crystal	case	method	remark	result
amorphous Si<sub>3</sub>N<sub>4</sub> (NH<sub>2</sub>: 4.3 nm⁻², NH: 4.3 nm⁻²)	Mo atom (bonded to 4 N, and to N of the surface) of intact adsorbed Mo(NMe2)4, θ = 0.86 nm⁻²	r²SCAN ΔSCF on r²SCAN+rVV10 geometries	not checked against measurements; one small patch, and a learned potential made the glass; the surface is metastable, as it has a lower form; partly dissociated, with a bond stretched by over 18%; a bond of the surface opens; less sure for a transition metal in a compound	core-level Mo 3d5/2 binding-energy shift (relative to Mo bonded to 4 N in gaseous Mo(NMe2)4) 0.06 eV; initial-state part of the Mo 3d5/2 shift (relative to Mo bonded to 4 N in gaseous Mo(NMe2)4) 1.10 eV; final-state (screening) part of the Mo 3d5/2 shift (relative to Mo bonded to 4 N in gaseous Mo(NMe2)4) -1.04 eV
cyclo[C(CH<sub>2</sub>CH<sub>3</sub>)(SiH)CHCHCHCH]* → cyclo[C(CH<sub>2</sub>CH<sub>3</sub>)(Si)CHCHCHCH]* + H* on Si-terminated IrSi(011) (b < a < c)	-	harmonic transition-state theory on RPBE//rev-vdW-DF2	-	log10 of the forward rate constant in s⁻¹ (200 °C) 12.6; log10 of the forward rate constant in s⁻¹ (300 °C) 12.7; log10 of the forward rate constant in s⁻¹ (400 °C) 12.8; log10 of the backward rate constant in s⁻¹ (300 °C, per site at unit coverages) 12.1
amorphous SiO<sub>2</sub> with 4.1 OH/nm²	tricarbonyl(cycloheptatriene)molybdenum adsorbed on a full inhibitor layer of trimethoxy(propyl)silane (bound by Si(nPr)(OMe)3 + H* → SiC5H13O2* + CH4O; 2.8 per nm²), less one molecule per cell,, surface cell area 1.45 nm², p = 10 Pa	transition-state theory on rev-vdW-DF2//r²SCAN+rVV10	not checked against measurements; one patch of a glass that a learned potential made; the slab has a lower form; with estimated vibrations	log10 of the equilibrium fractional coverage by the intact molecule, ignoring reactions (250 °C) -6.5
gaseous methoxo(methyl)bis(methylcyclopentadienyl)hafnium (Hf(MeCp)2Me(OMe))	C atom (bonded to 3 H and Hf), in the isolated-molecule limit	r²SCAN+rVV10	-	shortest bond length C-H 1.09 Å; longest bond length C-H 1.10 Å; bond length C-Hf 2.26 Å
S-vacancy defect in a free-standing WS<sub>2</sub> monolayer (2H, tensile strain ε<sub>xx</sub> = ε<sub>yy</sub> = 2%)	-	rev-vdW-DF2	-	most stable charge with Fermi level in mid gap 0.00 e
a-InGaZnO<sub>4</sub> (low density, 4.75 g/cc)	O atom (neighbours Zn at 2.03 Å (which has 5 O), In at 2.04 Å (4 O), In at 2.13 Å (5 O); 2.52 Å from the defect) at an O vacancy (charge +2; the missing O was bonded to 3 In; nearest metals In at 2.2 Å, In at 2.3 Å, In at 2.6 Å, Ga at 3.3 Å and Zn at 3.7 Å)	LAK on r²SCAN geometries	such values missed their lab check; a learned potential made the glass; includes a lasting rearrangement of the glass	quadrupole coupling C_Q of ¹⁷O 6.04 MHz; field-gradient asymmetry η 0.43
Ag at the (11-21)[1-100] symmetric tilt grain boundary in hcp Ru	one solute atom per 0.84 nm²	RPBE	only its sign in r2SCAN was checked against measurements	Rice-Wang change in the work of separation per solute atom (negative if embrittling) (solute left where the cleavage finds it) -2.01 eV
one adsorbed Ag atom at an A-type step (square, {100}-like step face) on Ag(111)	-	RPBE	the same calculation in r2SCAN+rVV10 missed its lab check on metal adatoms	adsorption energy at the step's foot, from the free atom (negative if bound) -1.875 eV
Cl/Si(100)-(2×1) at one Cl per dimer atom	reaction Cl* + GeH4 → H* + GeH3Cl, surface cell area 1.18 nm², p = 10 Pa	transition-state theory on rev-vdW-DF2//r²SCAN+rVV10	this method missed its lab check on sticking probabilities	log10 of the net rate per site in s⁻¹, ignoring competing reactions (150 °C) -15.5; log10 of the net rate per site in s⁻¹, ignoring competing reactions (250 °C) -12.2; log10 of the net rate per site in s⁻¹, ignoring competing reactions (350 °C) -9.9; log10 of the net rate per site in s⁻¹, ignoring competing reactions (450 °C) -8.3
amorphous phase of In-Ga-Zn-O with 1:1:2 cation stoichiometry	Ga atom (neighbours O at 1.82, 1.86 and 1.86 Å; nearest metal Zn at 2.88 Å; 1.59 Å from the defect) with the most spin in its sphere at an O vacancy (charge +1; the missing O was bonded to 1 Ga and 3 Zn; nearest metals Ga at 1.6 Å, Zn at 2.0 Å, Zn at 2.1 Å, Zn at 2.3 Å and Zn at 3.3 Å)	HSE06 on r²SCAN geometries	not checked against measurements; a learned potential made the glass; this method's Ga and In couplings were 30 to 70% too small in two measured radicals; the isotropic part lacks core polarization; this form is never the stable one in HSE06	isotropic ⁶⁹Ga hyperfine coupling 1223 MHz; principal ⁶⁹Ga hyperfine value (smallest in size) 1157 MHz; principal ⁶⁹Ga hyperfine value (middle in size) 1160 MHz; principal ⁶⁹Ga hyperfine value (largest in size) 1353 MHz
AlMe3 adsorbed on GaN(0001), with three Cl for every four top Ga atoms	associative (non-dissociative) adsorption at 0.95 nm⁻²	ωB97M-V//r²SCAN+rVV10	not checked against measurements; the slab has an unscreened polarization field; at best metastable, as a reacted form is lower in r2SCAN+rVV10; a bond of the surface opens	adsorption energy (against half a free Al2Me6 molecule) -0.57 eV
amorphous phase of In-Ga-Zn-O with 3:2:1 cation stoichiometry	Ga atom (bonded to 4 O at 1.78 to 1.90 Å), no defects, quench #2	LAK on r²SCAN geometries	such values missed their lab check; a learned potential made the glass	quadrupole coupling C_Q of ⁷¹Ga -22.7 MHz
vacancy-compensated Gd-doped Pca2₁ Hf<sub>0.5</sub>Zr<sub>0.5</sub>O<sub>2</sub>, Gd on 6.25% of cation sites and vacancies on 1.56% of O sites	(111) thin film, in-plane biaxial strain -3%, one Hf<sub>15</sub>Zr<sub>15</sub>Gd<sub>2</sub>O<sub>63</sub> quasirandom supercell, homogeneous ferroelectric switching with the path passing through the tetragonal polymorph	r²SCAN	not checked against measurements	switching barrier 38.3 meV per formula unit; energy of the reversed state relative to the start, with the dopants left in place 28.8 meV per formula unit; spontaneous polarization (half the charge switched along c) 50.1 μC/cm²
bare amorphous Al2O3	MoF6 adsorbed, 1.11 nm² cell	transition-state theory on HSE06-D3(BJ)//r²SCAN+rVV10	not checked against measurements; one patch of a glass that a learned potential made; the adsorbed molecule has a nearly broken bond	Arrhenius activation energy of molecular desorption (250 °C) 2.40 eV; log10 of the rate constant of molecular desorption in s⁻¹ (150 °C) -10.7; log10 of the rate constant of molecular desorption in s⁻¹ (250 °C) -5.2; log10 of the rate constant of molecular desorption in s⁻¹ (350 °C) -1.5; log10 of the rate constant of molecular desorption in s⁻¹ (450 °C) 1.1
the reaction COOH* → CO2* + H* on Ni/Si-terminated NiSi(111)	-	r²SCAN+rVV10//rev-vdW-DF2	the same calculation in rev-vdW-DF2 missed its lab check	activation barrier from the adsorbed reactant 0.77 eV
third transition state in the aqueous cleavage of the Si-Sb bond of SiH2(OH)-SbH2 (a cluster model of antimony-doped silicon) by HF	3 further explicit waters, etchant at 1 mol/L, associative path; at this point: H transfer	B3LYP-D4/C-PCM	-	Si-Sb distance (bond to the leaving group) 4.217 Å; magnitude of the imaginary frequency 1115 cm-1